DFT results

cubic Ag3CrO4F in P-43m / r2SCAN / 2p orbital population per F atom (occupied states) 5.7 / F 2p-band center vs. VBM (occupied states) -3.27 eV
tetragonal Ba4SiSb4 in P42/nmc / r2SCAN+rVV10 / 5p orbital population per Ba atom (occupied states) 6.0 / Ba 5p-band center vs. VBM (occupied states) -13.58 eV / 3p orbital population per Si atom (occupied states) 2.8 / 5s orbital population per Sb atom (occupied states) 1.7 / Sb 5s-band center vs. VBM (occupied states) -8.41 eV / 5p orbital population per Sb atom (occupied states) 4.5
orthorhombic La3CTe in Pnma / r2SCAN+rVV10 / 5d orbital population per La atom (occupied states) 2.2 / 4f orbital population per La atom (occupied states) 0.2 / mean energy of the filled lanthanum 4f states measured from the Fermi level -1.72 eV / 2p orbital population per C atom (occupied states) 3.1 / mean energy of the filled carbon 2p states measured from the Fermi level -1.82 eV / 5s orbital population per Te atom (occupied states) 1.6
hexagonal ZrIrIn in P-62m / r2SCAN / 4d orbital population per Zr atom (occupied states) 3.0 / mean energy of the filled zirconium 4d states measured from the Fermi level -2.42 eV / 5d orbital population per Ir atom (occupied states) 8.0 / mean energy of the filled iridium 5d states measured from the Fermi level -2.79 eV / 5s orbital population per In atom (occupied states) 1.1 / mean energy of the filled indium 5s states measured from the Fermi level -6.44 eV
hexagonal FeCoAs in P-62m / r2SCAN / 3d orbital population per Fe atom (occupied states) 6.7 / mean energy of the filled iron 3d states measured from the Fermi level -3.07 eV / 3d orbital population per Co atom (occupied states) 8.0 / mean energy of the filled cobalt 3d states measured from the Fermi level -1.90 eV / 4s orbital population per As atom (occupied states) 1.6 / mean energy of the filled arsenic 4s states measured from the Fermi level -12.92 eV
Dy3Ni13B2 in P6/mmm / r2SCAN / 5d orbital population per Dy atom (occupied states) 2.3 / mean energy of the filled dysprosium 5d states measured from the Fermi level -2.97 eV / 3d orbital population per Ni atom (occupied states) 8.8 / mean energy of the filled nickel 3d states measured from the Fermi level -2.09 eV / 2p orbital population per B atom (occupied states) 2.7 / mean energy of the filled boron 2p states measured from the Fermi level -4.50 eV
monoclinic RbCrUO6(OH)·H2O in P21/c / r2SCAN / 4p orbital population per Rb atom (occupied states) 6.0 / Rb 4p-band center vs. VBM (occupied states) -7.92 eV / 3d orbital population per Cr atom (occupied states) 3.9 / Cr 3d-band center vs. VBM (occupied states) -3.69 eV / 6d orbital population per U atom (occupied states) 1.7 / U 6d-band center vs. VBM (occupied states) -3.06 eV
rhombohedral Rb4ScU3S8 in R-3m / r2SCAN+rVV10 / 3p orbital population per S atom (occupied states) 4.8 / mean energy of the filled sulfur 3p states measured from the Fermi level -4.03 eV
trigonal Cs3NaAg2H6 in P-3m1 / r2SCAN / 5p orbital population per Cs atom (occupied states) 6.0 / Cs 5p-band center vs. VBM (occupied states) -8.45 eV / 4d orbital population per Ag atom (occupied states) 9.9 / Ag 4d-band center vs. VBM (occupied states) -3.27 eV / 1s orbital population per H atom (occupied states) 1.5 / H 1s-band center vs. VBM (occupied states) -1.94 eV
monoclinic SrSiN2 in C2/c / r2SCAN / 3p orbital population per Si atom (occupied states) 1.1 / Si 3p-band center vs. VBM (occupied states) -3.93 eV / 2p orbital population per N atom (occupied states) 4.6 / N 2p-band center vs. VBM (occupied states) -2.15 eV
orthorhombic Ba3Rh2Sn2 in Pbcm / r2SCAN / 5p orbital population per Sn atom (occupied states) 3.4 / mean energy of the filled tin 5p states measured from the Fermi level -1.77 eV
hexagonal Ba2PdAl3 in P63/mmc / r2SCAN / 5p orbital population per Ba atom (occupied states) 5.9 / mean energy of the filled barium 5p states measured from the Fermi level -13.81 eV / 4d orbital population per Pd atom (occupied states) 9.4 / mean energy of the filled palladium 4d states measured from the Fermi level -3.20 eV / 3p orbital population per Al atom (occupied states) 2.5 / mean energy of the filled aluminum 3p states measured from the Fermi level -2.12 eV
triclinic C28H34CuN4O6 in P-1 / r2SCAN+rVV10 / 2p orbital population per C atom (occupied states) 2.8 / C 2p-band center vs. VBM (occupied states) -4.94 eV / 2p orbital population per O atom (occupied states) 4.7 / O 2p-band center vs. VBM (occupied states) -3.66 eV
triclinic LiPa9O20 in P-1 / r2SCAN / 6d orbital population per Pa atom (occupied states) 1.4 / mean energy of the filled protactinium 6d states measured from the Fermi level -6.82 eV / 5f orbital population per Pa atom (occupied states) 1.6 / mean energy of the filled protactinium 5f states measured from the Fermi level -3.52 eV / 2p orbital population per O atom (occupied states) 4.6 / mean energy of the filled oxygen 2p states measured from the Fermi level -5.79 eV
monoclinic Tl3Ca2SbO6 in C2/m / r2SCAN / 6s orbital population per Tl atom (occupied states) 1.7 / Tl 6s-band center vs. VBM (occupied states) -3.82 eV / 6p orbital population per Tl atom (occupied states) 0.8 / Tl 6p-band center vs. VBM (occupied states) -3.39 eV / 5s orbital population per Sb atom (occupied states) 0.7 / Sb 5s-band center vs. VBM (occupied states) -7.53 eV
cubic LuRu in Pm-3m / r2SCAN / 5d orbital population per Lu atom (occupied states) 2.1 / mean energy of the filled lutetium 5d states measured from the Fermi level -1.93 eV / 4f orbital population per Lu atom (occupied states) 14 / mean energy of the filled lutetium 4f states measured from the Fermi level -3.57 eV / 4d orbital population per Ru atom (occupied states) 7.5 / mean energy of the filled ruthenium 4d states measured from the Fermi level -1.47 eV
monoclinic Tl2Pb3UTe6 in C2/m / r2SCAN+rVV10 / 6s orbital population per Tl atom (occupied states) 1.9 / Tl 6s-band center vs. VBM (occupied states) -4.61 eV / 6p orbital population per Tl atom (occupied states) 1.2 / 6s orbital population per Pb atom (occupied states) 1.9 / Pb 6s-band center vs. VBM (occupied states) -7.64 eV / 6p orbital population per Pb atom (occupied states) 1.7
C8F8 in I41/a / r2SCAN+rVV10 / 2p orbital population per C atom (occupied states) 2.2 / C 2p-band center vs. VBM (occupied states) -5.43 eV / 2p orbital population per F atom (occupied states) 5.3 / F 2p-band center vs. VBM (occupied states) -5.49 eV
TiAsTe4 in C2/m / r2SCAN+rVV10 / 5s orbital population per Te atom (occupied states) 1.9 / mean energy of the filled tellurium 5s states measured from the Fermi level -10.84 eV / 5p orbital population per Te atom (occupied states) 4.2 / mean energy of the filled tellurium 5p states measured from the Fermi level -2.46 eV
hexagonal Ca5P3H in P63/mcm / r2SCAN / 3p orbital population per P atom (occupied states) 4.9 / P 3p-band center vs. VBM (occupied states) -2.29 eV / 1s orbital population per H atom (occupied states) 1.6 / H 1s-band center vs. VBM (occupied states) -4.32 eV
tetragonal LaRuGa in P4/nmm / r2SCAN / 5d orbital population per La atom (occupied states) 2.0 / mean energy of the filled lanthanum 5d states measured from the Fermi level -2.29 eV / 4f orbital population per La atom (occupied states) 0.2 / mean energy of the filled lanthanum 4f states measured from the Fermi level -1.65 eV / 4d orbital population per Ru atom (occupied states) 7.4 / mean energy of the filled ruthenium 4d states measured from the Fermi level -2.13 eV
monoclinic Ag2TeSe3 in Cc / r2SCAN+rVV10 / 4d orbital population per Ag atom (occupied states) 9.8 / mean energy of the filled silver 4d states measured from the Fermi level -3.98 eV / 5s orbital population per Te atom (occupied states) 1.9 / mean energy of the filled tellurium 5s states measured from the Fermi level -12.20 eV / 5p orbital population per Te atom (occupied states) 3.4 / 4p orbital population per Se atom (occupied states) 4.6
tetragonal Ti10NiSb5 in I422 / r2SCAN / 5p orbital population per Sb atom (occupied states) 3.8 / mean energy of the filled antimony 5p states measured from the Fermi level -3.93 eV
orthorhombic Rb4Cl3F in Cmmm / r2SCAN+rVV10 / 4p orbital population per Rb atom (occupied states) 6.0 / Rb 4p-band center vs. VBM (occupied states) -8.40 eV / 3p orbital population per Cl atom (occupied states) 5.8 / Cl 3p-band center vs. VBM (occupied states) -0.60 eV / 2p orbital population per F atom (occupied states) 5.8 / F 2p-band center vs. VBM (occupied states) -0.86 eV
Y3RuO6 in R-3 / r2SCAN / 4d orbital population per Y atom (occupied states) 1.2 / Y 4d-band center vs. VBM (occupied states) -4.37 eV / 4d orbital population per Ru atom (occupied states) 6.2 / Ru 4d-band center vs. VBM (occupied states) -2.86 eV / 2p orbital population per O atom (occupied states) 4.9 / O 2p-band center vs. VBM (occupied states) -3.98 eV
monoclinic Sc4PI5 in C2/m / r2SCAN+rVV10 / 3d orbital population per Sc atom (occupied states) 2.0 / mean energy of the filled scandium 3d states measured from the Fermi level -2.71 eV / 3p orbital population per P atom (occupied states) 4.0 / mean energy of the filled phosphorus 3p states measured from the Fermi level -3.91 eV / 5p orbital population per I atom (occupied states) 5.3 / mean energy of the filled iodine 5p states measured from the Fermi level -4.80 eV
tetragonal RhPt6Zn in P4/mmm / r2SCAN / 4d orbital population per Rh atom (occupied states) 8.2 / mean energy of the filled rhodium 4d states measured from the Fermi level -2.72 eV / 5d orbital population per Pt atom (occupied states) 9.0 / mean energy of the filled platinum 5d states measured from the Fermi level -3.50 eV / 3d orbital population per Zn atom (occupied states) 10 / mean energy of the filled zinc 3d states measured from the Fermi level -7.28 eV
orthorhombic CaYRh6B4 in Pmmm / r2SCAN / 4d orbital population per Y atom (occupied states) 2.0 / mean energy of the filled yttrium 4d states measured from the Fermi level -2.88 eV / 4d orbital population per Rh atom (occupied states) 8.2 / mean energy of the filled rhodium 4d states measured from the Fermi level -3.50 eV / 2p orbital population per B atom (occupied states) 2.4 / mean energy of the filled boron 2p states measured from the Fermi level -4.63 eV
ScHfIrAu in P4mm / r2SCAN / 3d orbital population per Sc atom (occupied states) 1.8 / mean energy of the filled scandium 3d states measured from the Fermi level -2.71 eV / 5d orbital population per Hf atom (occupied states) 3.0 / mean energy of the filled hafnium 5d states measured from the Fermi level -3.31 eV / 5d orbital population per Ir atom (occupied states) 8.0 / mean energy of the filled iridium 5d states measured from the Fermi level -3.53 eV
tetragonal Ba3GeO5 in I4/mcm / r2SCAN / 5p orbital population per Ba atom (occupied states) 5.9 / Ba 5p-band center vs. VBM (occupied states) -11.55 eV / 4s orbital population per Ge atom (occupied states) 0.5 / Ge 4s-band center vs. VBM (occupied states) -7.12 eV / 4p orbital population per Ge atom (occupied states) 1.0 / Ge 4p-band center vs. VBM (occupied states) -4.40 eV
tetragonal Mg2Ga2Sn in P4/mbm / r2SCAN / 4s orbital population per Ga atom (occupied states) 1.4 / mean energy of the filled gallium 4s states measured from the Fermi level -6.13 eV / 4p orbital population per Ga atom (occupied states) 2.7 / mean energy of the filled gallium 4p states measured from the Fermi level -3.27 eV / 5s orbital population per Sn atom (occupied states) 1.7 / mean energy of the filled tin 5s states measured from the Fermi level -6.74 eV
tetragonal La2TiPt4Sn3 in P-4m2 / r2SCAN / 5d orbital population per La atom (occupied states) 2.1 / mean energy of the filled lanthanum 5d states measured from the Fermi level -2.31 eV / 4f orbital population per La atom (occupied states) 0.2 / mean energy of the filled lanthanum 4f states measured from the Fermi level -1.86 eV / 3d orbital population per Ti atom (occupied states) 2.7 / mean energy of the filled titanium 3d states measured from the Fermi level -1.92 eV